Computed values

According to r²SCAN, RuNbO4 [Cmmm] has an average interband ε2 from 800 to 2500 nm of 5.4, an average C_abs/V of a small sphere in water (λ = 700–1350 nm) of 12.1 μm² per μm³ and an average C_abs/V of a small sphere in water (λ = 400–700 nm) of 13.3 μm² per μm³.